First-principles data

We ran HSE06 on Ga2Al2BN5 (space group Imm2) and found that its enthalpy of formation is -0.9 eV atom⁻¹.
When Re substituting for Ta in L12 TaRh3 (space group Pm-3m) (1 in 8) is calculated with PBEsol, the energy of substitution is 2.2 eV.
When SrYSe2F (space group P4/nmm) is calculated with PET-MAD-S 1.6+D3(BJ) (machine-learned potential), the wavenumber of the lowest-lying optical phonon at the Brillouin zone centre (negative if imaginary) is 12.43 cm⁻¹.
When a Cd_Hg center in Cu2HgSnSTe3 (space group Cm) (1 in 4) is calculated with r²SCAN+SOC (remark: doubtful: it includes the strain energy of another functional's geometry), the energy of substitution is -0.7 eV.
When Mg3HfZr2N6 (space group C2/m) is calculated with r²SCAN, the volume is 11 Å^3/atom.
When ZnCd5Se3TeS2 (space group Pm) is calculated with Stillinger-Weber (force field), the B0 is 57 GPa.
When CrRh3 (space group Pm-3m) is calculated with OFR2, the volume is 13 Å^3/atom.
When LaYTaNbO8 (space group C2) is calculated with optB88-vdW, the volume is 13 Å^3/atom.
When HfZrS3Te (space group P-3m1) is calculated with r²SCAN+D3(BJ), the a-axis length is 3.717 angstrom and the c is 24.59 angstrom.
We ran r²SCANh on a Te_S center in Ag3SbS2Se2 (space group C2) (1 in 8) and found that its theoretical gap between the highest occupied and lowest unoccupied levels is 0.732 eV.
When Ta2WMn (space group Pmma) is calculated with HSE06, the theoretical bandgap energy is 0.0 eV.
When Hf4SnS10 (space group C2/m) is calculated with PET-OMAD-S+D3(BJ) (machine-learned potential), the volume is 21 Å^3/atom.
When a Sb_i (q = 0) center in Sn6Sb2TeSe3 (space group P-1) (36-atom cell) is calculated with HSE06, the near-Fermi-level density of states (DOS, window half-width ≈ 0.4 eV) is 0.280 states/eV per atom.
When a Ge_In center (site 2 of 2) in In2GaAl3As6 (space group P3m1) (1 in 8) is calculated with r²SCAN (remark: doubtful: the moment doesn't fit the electron count, so bands are partly filled on this k-mesh), the total spin magnetic moment of the cell is 0.556 μB and the largest atomic spin magnetic moment is 0.082 μB.
We ran PBEsol on the (10-10) surface of Pb2SnS2Te (space group P-3m1) (11.1 Å film) (remark: doubtful: the cell's symmetry or starting geometry may have kept it from a lower structure) and found that its theoretical bandgap energy is 0.8 eV.
When the (100) surface of RuRh3 (space group I4/mmm) (5.7 Å film) is calculated with r²SCAN+rVV10, the near-Fermi-level density of states (DOS, window half-width ≈ 0.2 eV) is 1.394 states/eV per atom.
When a Pb_In center in Au4Zn3In (space group Pmma) (1 in 4) is calculated with OFR2, the near-Fermi-level density of states (DOS, window half-width ≈ 0.4 eV) is 0.265 states/eV per atom.
When TaNi2Ge3 (space group P4/mmm) is calculated with PBEsol, the near-Fermi-level density of states (DOS, window half-width ≈ 0.4 eV) is 0.622 states/eV per atom.
We ran PBEsol on BeCdSSe (space group P3m1) and found that its wavenumber of the lowest-lying optical phonon at the Brillouin zone centre (negative if imaginary) is 72.63 cm⁻¹.
When a (010)-oriented Tl3SeF surface (space group P21/m) (4.2 Å film) is calculated with r²SCAN, the ionization energy is 4.4 eV.
We ran HSE06 on a (110)-oriented FrRbMnF6 surface (space group F-43m) (6.3 Å film) and found that its largest atomic spin magnetic moment is 2.655 μB.
When a Va_Si (q = 0) center in Zr2ZnSi (space group Amm2) (28-atom cell, from the pure elements) is calculated with r²SCAN+rVV10, the defect formation enthalpy ΔHf is 3.9 eV.
We ran r²SCAN on Ga8P5Sb3 (space group R3) and found that its a-axis length is 9.900 angstrom and its c is 12.16 angstrom.
We ran r²SCAN+SOC on the (11-20) surface of Ba2SnTe3 (space group P-3m1) (11.9 Å film) (remark: doubtful: it includes the strain energy of another functional's geometry) and found that its surface formation energy is 0.4 J/m^2.
When a Va_Ru (q = 0) center in Nb7Ru (space group I4/mmm) (32-atom cell) is calculated with r²SCAN, the near-Fermi-level density of states (DOS, window half-width ≈ 0.4 eV) is 0.930 states/eV per atom.
We ran LDA on the (100) surface of RbLiCl2 (space group Cmcm) (4.1 Å film) (remark: doubtful: it includes the strain energy of another functional's geometry) and found that its surface formation energy is 0.4 J/m^2.
We ran r²SCAN+SOC on HfZr3Sb2P2 (space group Cm) and found that its theoretical bandgap energy is 0.0 eV.
When a neutral Mn-on-Pd antisite in MnPdO4 (space group P21/c) (36-atom cell) is calculated with r²SCAN+rVV10, the total spin magnetic moment of the cell is 3 μB and the largest atomic spin magnetic moment is 2.574 μB.
When a Mo_Cu (q = 0) center (next to 9 Al and 3 W) in WMoCu2Al8 (space group P312) (36-atom cell) is calculated with r²SCAN+SOC, the near-Fermi-level density of states (DOS, window half-width ≈ 0.4 eV) is 0.444 states/eV per atom.
When a (11-20)-oriented Pt2NiCu5 surface (space group R3m) (5.3 Å film) is calculated with EAM (force field), the surface formation energy is 2.2 J/m^2.
When Al2BPAs2 (space group P3m1) is calculated with r²SCAN, the wavenumber of the lowest-lying optical phonon at the Brillouin zone centre (negative if imaginary) is 70.41 cm⁻¹.
When Al6AsP5 (space group R3) is calculated with WC (remark: doubtful), the 193 nm refractive index is 1.216.